Simulation summary

At the HSE06 level, a pair made of Ga on the Al site and the Al vacancy in α-aluminium oxide in R-3c (charge 0, spin 3/2, about C1 symmetry, nucleus: O with 4 Al at 1.86 to 2.07 Å, 4.82 Å from the atom with the most spin) (remark: a state with opposed spins is lower; the ground state is unsure) shows an isotropic ¹⁷O hyperfine coupling a of -11.3 MHz, an axial ¹⁷O hyperfine coupling b (A∥ = a + 2b) of -8.22 MHz, a quadrupole coupling eQVzz/h of ¹⁷O of 3.42 MHz, a field-gradient asymmetry η of 0.73, a net spin on the atom (in its Voronoi cell) of 0.141 electrons and a net s spin on the atom (in its PAW sphere) of 0.005 electrons.